When monoclinic F$_{5}$LaZn (space group C2/c) is calculated with r²SCAN, the constant-volume specific heat capacity at 298 K is 0.518 J/(g K).
We ran r²SCAN on monoclinic Ca$_{2}$Nb$_{2}$O$_{7}$ (space group C2/m) and found that its constant-volume specific heat capacity at 298 K is 0.555 J/(g K).